DFT results

DFT (LDA) gives RhPdBi4 (P4/mmm) (remark: doubtful: it includes the strain energy of another functional's geometry) a formation energy from the elements of -0.2 eV/atom.